{"formula": "Cu2ZnSiS4", "sg": "Pmn21", "case": "on the r2SCAN structure", "measured": "smallest direct gap 3.48 eV (wurtz-stannite, single crystal, E parallel to c, extrapolated to 0 K, piezoreflectance)", "xc": "HSE06", "theoretical smallest direct gap [eV]": 2.67}
{"formula": "AlO(OH)", "sg": "Pmn21, no. 31", "xc": "revPBE+D3", "theoretical smallest direct gap [eV]": 6.02}